LuNi2Ge2 (#139) by r2SCAN => mean Bader basin volume (Lu) 14.7 Å³, mean Bader basin volume (Ni) 13.6 Å³, mean Bader basin volume (Ge) 17.6 Å³
Ni2PdPt5 (#1) by r2SCAN => site moments (Pd) 0.24 μB